DFT results

V_As centre in the near-interface region of Al2O3 on cation-terminated In0.5Ga0.5As(001), In0.5Ga0.5As side of interface 2 between the lower cation-terminated In0.5Ga0.5As(001) surface and Al2O3, depth 7.9 Å, site bonded to 2 Ga and 2 In / r²SCAN (remark: one site in one model; one charge is only metastable; the same calculation in HSE06 missed its lab check) / energy of the +3/+2 transition level relative to the valence-band edge of In0.5Ga0.5As: -0.31 eV / energy of the +3/+1 transition level relative to the valence-band edge of In0.5Ga0.5As: -0.55 eV / energy of the +2/+1 transition level relative to the valence-band edge of In0.5Ga0.5As: -0.79 eV / energy of the +1/0 transition level relative to the valence-band edge of In0.5Ga0.5As: 0.49 eV / energy of the +1/-1 transition level relative to the valence-band edge of In0.5Ga0.5As: 0.46 eV / energy of the 0/-1 transition level relative to the valence-band edge of In0.5Ga0.5As: 0.43 eV